First-principles data

## 3C-SiC (space group F-43m)
PBEsol results
ΔE relative to P63mc: 1.11 meV atom⁻¹

## zinc-blende ZnS (space group F-43m)
r2SCAN results
ΔE relative to P63mc: -1.27 meV atom⁻¹

## GaN (space group P-6m2)
LDA results
remark: doubtful: it includes the strain energy of another functional's geometry
ΔE relative to P63mc: 665.9 meV atom⁻¹

## SnS2 (space group P63/mmc)
r2SCAN+rVV10 results
ΔE relative to P63mc: 313.6 meV atom⁻¹